Calculated properties

[PBEsol + Landauer transport] Zn at the Σ7 [0001] symmetric tilt grain boundary with (213̄0) boundary plane in hcp Ru, taking the place of ruthenium atoms, 1.64 solute atoms per square nanometre (remark: the same calculation in r2SCAN missed its lab check on pure metals' clean boundaries; may not be converged): added area-specific resistance vs. the undoped boundary = 0.133 fΩ m², areal resistance = 0.713 fΩ m², mean electron reflectance = 51.0 %, area-normalised Landauer conductance, G/A = 0.7151 ×10¹⁵ S/m²
[LAK + Landauer transport] interstitial C at the asymmetric Σ51 (1 4̄ 0)/(1̄0 2̄ 7) GB (48.9°) in bcc Mo, site at rank 1 of 123 in descending stability according to a machine-learned interatomic potential, solute atoms per area 0.81 nm⁻² (remark: the same calculation in r2SCAN missed its lab check on pure metals' clean boundaries): added area-specific resistance vs. the undoped boundary = -0.025 fΩ m², areal resistance = 1.04 fΩ m², mean electron reflection probability for incidence from the (1 4̄ 0) grain = 55.9 %, mean electron reflection probability for incidence from the (1̄0 2̄ 7) grain = 53.8 %, area-normalised Landauer conductance, G/A = 0.5272 ×10¹⁵ S/m²
[PBEsol + Landauer transport] Ta at the grain boundary of a Σ3 (112)[11̄0] symmetric tilt bicrystal of fcc Cu, taking the place of copper atoms, 1.6 solute atoms per square nanometre (remark: the same calculation in r2SCAN missed its lab check on pure metals' clean boundaries; may not be converged): added area-specific resistance vs. the undoped boundary = 0.418 fΩ m², areal resistance = 0.522 fΩ m², mean electron reflectance = 37.0 %, area-normalised Landauer conductance, G/A = 0.7098 ×10¹⁵ S/m²